{"formula": "slab model of the monoclinic ZrO2 (-101) surface (P21/c, free-standing, 8 cation layers)", "case": "2 F in place of one O, substitution density 3 per 35 Å² on each surface", "xc": "r2SCAN+rVV10", "remark": "not checked against measurements", "surface energy (mean of both faces, relative to the crystal and free HF and H2O at 0 K) [J/m²]": -0.97, "energy relative to the bulk monoclinic (P21/c) phase and free HF and H2O at 0 K [meV per cation]": -267.0, "energy change from the bare film (per O replaced by 2 F, taking up HF and giving off H2O, negative if favorable) [eV]": -1.930, "magnitude of the difference between its faces' vacuum levels [eV]": 0.00, "change in ionisation energy from the bare film (from the bulk band edge, mean of both faces) [eV]": 1.70}